Calculated properties

[r²SCAN+U shifted to the HSE06 gap] Tl2U3WO12 (P-1): refractive index at 589 nm (at 31° from c) = 2.11, refractive index at 589 nm (at 52° from b) = 2.12, refractive index at 589 nm (at 59° from c) = 2.14
[r²SCAN+rVV10 shifted to the HSE06 gap] C6H8KNO4 (C2/c): refractive index at 589 nm (at 47° from a) = 1.70, refractive index at 589 nm (at 23° from c) = 1.74, refractive index at 589 nm (along b) = 1.78